DFT results

Calculations on Sn<sub>8</sub>EuCa<sub>3</sub> (P-3m1, no. 164) with r2SCAN yield a Poisson's ratio (Hill average) of 0.279, a longitudinal speed of sound in a polycrystal of 3.534 km/s, a transverse speed of sound in a polycrystal of 1.956 km/s and an elastic Debye temperature of 207.3 K.